Calculated properties

1. Cu2Ge2SSe3 (space group Cmmm): PBEsol ΔE_f -0.1 eV per atom
2. Fe6CoPt2Ni (space group P4mm, No. 99): SevenNet-0 (machine-learned potential) ΔE_f -0.1 eV per atom
3. MgCdZn4S2Se4 (space group P1): PBEsol ΔE_f -0.8 eV per atom
4. Cd2Si2PAs3 (space group P1), P1 order with 58% unlike pairs: r²SCAN ΔE_f -0.1 eV per atom
5. Au3AgIn3Sb2 (space group C222, No. 21): r²SCAN ΔE_f -0.1 eV per atom
6. AgCuCl6 (space group P312, No. 149): PBEsol ΔE_f -0.2 eV per atom
7. CuGe4Se5 (space group Immm, No. 71): SevenNet-l3i5 (machine-learned potential) ΔE_f -0.2 eV per atom
8. Ca2SnN2 (space group C2/m): PBEsol ΔE_f -0.6 eV per atom
9. Rb2MgBr2Cl2 (space group I4/mmm, No. 139): PET-MAD-S 1.6 (machine-learned potential) ΔE_f -2.2 eV per atom
10. Sn2PbCdTe4 (space group Cmmm, No. 65): PET-OMat-S (machine-learned potential) ΔE_f -0.3 eV per atom
11. Ga2Al6N4Sb3As (space group Cm, No. 8): LDA (remark: doubtful: it includes the strain energy of another functional's geometry) ΔE_f -0.6 eV per atom
12. Zr3Ni4Zn2 (space group C2/m): vdW-DF2 (remark: doubtful: it includes the strain energy of another functional's geometry) ΔE_f -0.3 eV per atom
13. Ba4PbO5 (space group I4): SevenNet-0 (machine-learned potential) ΔE_f -2.3 eV per atom
14. Ti2CoAl5 (space group C2/m, No. 12): PET-OMat-S (machine-learned potential) ΔE_f -0.3 eV per atom
15. Ta4IrCd3 (space group Pmmm, No. 47): HSE06 ΔE_f 0.1 eV per atom
16. Mg2Pt9Ru (space group P4/mmm, No. 123): rev-vdW-DF2 ΔE_f -0.4 eV per atom
17. Zn4SSe2Te (space group C222): PET-OMat-S (machine-learned potential) ΔE_f -0.7 eV per atom
18. AlBNSb (space group P3m1, No. 156): PET-OMAD-S (machine-learned potential) (remark: doubtful: it includes the strain energy of another functional's geometry) ΔE_f -0.1 eV per atom
19. Rb4HfS4 (space group I-42m, No. 121): r²SCAN ΔE_f -1.5 eV per atom
20. Ge2Cu3ZnO6 (space group P4mm, No. 99): rVV10 ΔE_f -0.8 eV per atom
21. CsNa2As (space group R-3m): HSE06 ΔE_f -0.4 eV per atom
22. Y4GeBiSe2 (space group Imma, No. 74), ordered, space group Imma, 62% unlike pairs: r²SCAN ΔE_f -1.6 eV per atom
23. Pb5HgSe6 (space group C2/m, No. 12): LDA (remark: doubtful: it includes the strain energy of another functional's geometry) ΔE_f -0.4 eV per atom
24. Hf2V (space group C2/m, No. 12): HSE06 ΔE_f 0.1 eV per atom